GaN, Pt<sub>Ga</sub>, μ<sub>tot</sub>(q = +1) = 2 μB, μ<sub>tot</sub>(q = 0) = 3 μB by HSE06 (remark: from an extrapolated curve; such barriers missed their lab check, and real ones can be far lower) => classical hole trapping barrier from configuration-coordinate potential energy curves, defect charge 0 before capture 0.12 eV
GaInO<sub>4</sub>Zn (P2/m), Hg<sub>Ga</sub>, cation-ordered structure, total magnetic moment 1 μB for q = 0 and 0 μB for q = -1 by HSE06 (remark: from an extrapolated curve; such barriers missed their lab check, and real ones can be far lower) => classical hole trapping barrier from configuration-coordinate potential energy curves, defect charge -1 before capture 0.07 eV
monoclinic Ga<sub>2</sub>O<sub>3</sub>, As<sub>O</sub>, O site in a shell of 3 Ga, mean radius 1.91 Å, charge states 0 and -1 with net moments of 1 μB and 0 μB respectively by HISS (remark: one charge is never the lowest (negative U); the host also self-traps holes; from an extrapolated curve; such barriers missed their lab check, and real ones can be far lower) => classical hole trapping barrier from configuration-coordinate potential energy curves, defect charge -1 before capture 1.57 eV
rutile TiO2 (P42/mnm), Ag on Ti's site, net spin 1 μB at charge 0 and 0 μB at charge -1, in a metastable form at charge 0 by r²SCAN (remark: the spin is unsure; the carrier changes its orbital on the way; depends on the cell's size; the host also self-traps holes; such barriers missed their lab check, and real ones can be far lower) => classical hole trapping barrier from configuration-coordinate potential energy curves, defect charge -1 before capture 0.04 eV, activation barrier for capture of a hole at charge -1, Marcus model 0.04 eV
monoclinic HfO2 (P21/c), Ru on Hf's site, net spin 1 μB at charge -3 and 0 μB at charge -4, in a metastable form at charge -3 by r²SCAN (remark: one charge is never the lowest (negative U); the carrier changes its orbital on the way; one vibration describes it poorly; the host also self-traps holes; from an extrapolated curve; such barriers missed their lab check, and real ones can be far lower) => classical hole trapping barrier from configuration-coordinate potential energy curves, defect charge -4 before capture 1.53 eV
monoclinic ZrO2 (P21/c), Os on Zr's site, net spin 0 μB at charge -2 and 1 μB at charge -3, in a metastable form at charge -2 by r²SCAN (remark: a lower electronic state was found; one charge is never the lowest (negative U); the host also self-traps holes; from an extrapolated curve; such barriers missed their lab check, and real ones can be far lower) => classical hole trapping barrier from configuration-coordinate potential energy curves, defect charge -3 before capture 1.45 eV
wurtzite AlN (P63mc), Ca on Al's site, net spin 2 μB at charge +1 and 1 μB at charge 0 by HISS (remark: such barriers missed their lab check, and real ones can be far lower) => classical hole trapping barrier from configuration-coordinate potential energy curves, defect charge 0 before capture 0.00 eV, activation barrier for capture of a hole at charge 0, Marcus model 0.00 eV
4H-CSi (P6<sub>3</sub>mc), Fe<sub>i</sub>, M<sub>tot</sub> = 3 μ_B at q = +1, M<sub>tot</sub> = 2 μ_B at q = 0, metastable state at q = +1 by HSE06 (remark: from an extrapolated curve; such barriers missed their lab check, and real ones can be far lower) => E<sub>b</sub>,n (classical, CC diagram, q = +1 before capture) 0.93 eV, classical hole trapping barrier from configuration-coordinate potential energy curves, defect charge 0 before capture 1.13 eV